DFT results

Crystal	Symmetry	System	Functional	Remark	Result
orthorhombic niobium tungsten oxide NbWO<sub>4</sub>	Cmmm	-0.8% strain applied along the [100] axis	r2SCAN	-	E<sub>strain</sub> 1.382 meV per atom; stress along the uniaxial loading direction (positive for tension) -4.850 GPa
tetragonal sodium scandium bismuth antimonide Na<sub>2</sub>ScBiSb	P4/nmm	+0.8% (001) biaxial strain	PET-OMat-S (machine-learned potential)	-	E<sub>strain</sub> 1.308 meV per atom; mean in-plane stress σ<sub>∥</sub> (positive = tensile) 0.807 GPa
rhombohedral indium gallium phosphide In<sub>3</sub>Ga<sub>2</sub>P<sub>5</sub>	R3m	+0.75% strain applied along the [11-20] axis	GFN1-xTB (tight binding)	-	E<sub>strain</sub> 0.324 meV per atom; stress along the uniaxial loading direction (positive for tension) 0.606 GPa
Zn2Al5	C2/m	-1.5% biaxial strain in the (001) plane	PBE	doubtful	E<sub>strain</sub> 2.105 meV per atom
HfZr4TiN6	Cm	-3.6% biaxial strain in the (100) plane, other dimensions held	MACE-MPA-0 (machine-learned potential)	-	E<sub>strain</sub> 60.32 meV per atom; mean in-plane stress σ<sub>∥</sub> (positive = tensile) -25.47 GPa
WC-type NbN	P-6m2	-1.5% biaxial strain in the (0001) plane	PET-MAD-S 1.6 (machine-learned potential)	-	E<sub>strain</sub> 8.965 meV per atom; mean in-plane stress σ<sub>∥</sub> (positive = tensile) -8.845 GPa
orthorhombic Pt-Sn compound PtSn<sub>4</sub>	Ccce	-3.6% (001) biaxial strain, out-of-plane dimension fixed	PET-MAD-S 1.6 (machine-learned potential)	-	E<sub>strain</sub> 29.68 meV per atom; mean in-plane stress σ<sub>∥</sub> (positive = tensile) -6.162 GPa
trigonal cadmium zinc sulfide CdZn<sub>2</sub>S<sub>3</sub>	P3m1	-2.4% (0001) biaxial strain	PBE	-	E<sub>strain</sub> 10.35 meV per atom; mean in-plane stress σ<sub>∥</sub> (positive = tensile) -3.022 GPa
tetragonal Th-Al compound Th<sub>3</sub>Al<sub>2</sub>	P4/mbm	+1.5% (001) biaxial strain	PET-MAD-S 1.6 (machine-learned potential)	-	E<sub>strain</sub> 0.849 meV per atom; mean in-plane stress σ<sub>∥</sub> (positive = tensile) 0.436 GPa
monoclinic hafnium titanium vanadium silicide HfTiV<sub>2</sub>Si<sub>4</sub>	Pm	applied [100]–[010] shear of +4.5%	MACE-MPA-0 (machine-learned potential)	-	E<sub>strain</sub> 8.729 meV per atom; shear stress σ<sub>s</sub> 4.291 GPa
monoclinic Ir<sub>2</sub>Pt<sub>2</sub>GeSi<sub>3</sub>	Pm	+1% strain applied along the [100] axis	PET-OMAD-S (machine-learned potential)	-	E<sub>strain</sub> 1.222 meV per atom; stress along the uniaxial loading direction (positive for tension) 2.553 GPa
trigonal Hg<sub>6</sub>SeS<sub>2</sub>Te<sub>3</sub>	P31m	-0.75% (10-10) biaxial strain	PET-OMAD-S+D3(BJ) (machine-learned potential)	-	E<sub>strain</sub> 0.557 meV per atom; mean in-plane stress σ<sub>∥</sub> (positive = tensile) -0.403 GPa
monoclinic magnesium zinc oxide MgZnO<sub>2</sub>	C2	+0.75% strain applied along the [010] axis	PBEsol	-	E<sub>strain</sub> 0.096 meV per atom; stress along the uniaxial loading direction (positive for tension) 0.421 GPa
nickel oxide NiO<sub>2</sub>	-	two-dimensional structure, biaxial in-plane strain ε = +3%	PET-MAD-S 1.6 (machine-learned potential)	-	E<sub>strain</sub> 23.45 meV per atom; average in-plane stress (tensile positive) 5.300 N/m
sulvanite Cu<sub>3</sub>NbS<sub>4</sub>	P-43m	+2% strain applied along the [001] axis	MACE-MPA-0 (machine-learned potential)	-	E<sub>strain</sub> 2.174 meV per atom; stress along the uniaxial loading direction (positive for tension) 1.603 GPa
hexagonal yttrium lanthanum chloride YLaCl<sub>6</sub>	P-6	+3% (0001) biaxial strain	PET-OMat-S+D3(BJ) (machine-learned potential)	-	E<sub>strain</sub> 4.771 meV per atom; mean in-plane stress σ<sub>∥</sub> (positive = tensile) 0.944 GPa
trigonal HfSSe	P3m1	applied [0001]–[1-100] shear of +1.5%	rev-vdW-DF2	-	E<sub>strain</sub> 0.183 meV per atom; shear stress σ<sub>s</sub> 0.167 GPa
orthorhombic Sn<sub>2</sub>GeSiO<sub>8</sub>	Cmm2	+1.5% (010) biaxial strain	rigid-ion Morse (force field)	-	E<sub>strain</sub> 7.729 meV per atom; mean in-plane stress σ<sub>∥</sub> (positive = tensile) 7.740 GPa
monoclinic strontium scandium tantalum oxide Sr<sub>2</sub>ScTaO<sub>6</sub>	C2/c	+1% (001) biaxial strain	PBEsol	-	E<sub>strain</sub> 2.256 meV per atom; mean in-plane stress σ<sub>∥</sub> (positive = tensile) 2.923 GPa
cubic AlN	F-43m	+2% (111) biaxial strain, out-of-plane dimension fixed	vdW-DF-C09	-	E<sub>strain</sub> 12.75 meV per atom; mean in-plane stress σ<sub>∥</sub> (positive = tensile) 9.254 GPa
NbTi2Si6	C222	+1.5% uniaxial strain along [010], other dimensions held	PET-OMAD-S (machine-learned potential)	-	E<sub>strain</sub> 2.644 meV per atom; stress along the uniaxial loading direction (positive for tension) 3.960 GPa
Y2C2N4O	C2/c	+1% biaxial strain in the (001) plane, other dimensions held	MACE-MPA-0 (machine-learned potential)	-	E<sub>strain</sub> 2.353 meV per atom; mean in-plane stress σ<sub>∥</sub> (positive = tensile) 2.938 GPa
rhombohedral InGaScAlO<sub>6</sub>	R3	-1% strain applied along the [0001] axis	PBEsol	-	E<sub>strain</sub> 0.771 meV per atom; stress along the uniaxial loading direction (positive for tension) -2.293 GPa
rhombohedral Cd<sub>5</sub>Zn<sub>2</sub>SSe<sub>6</sub>	R3m	+3% (10-10) biaxial strain	MACE-MPA-0 (machine-learned potential)	-	E<sub>strain</sub> 10.63 meV per atom; mean in-plane stress σ<sub>∥</sub> (positive = tensile) 2.044 GPa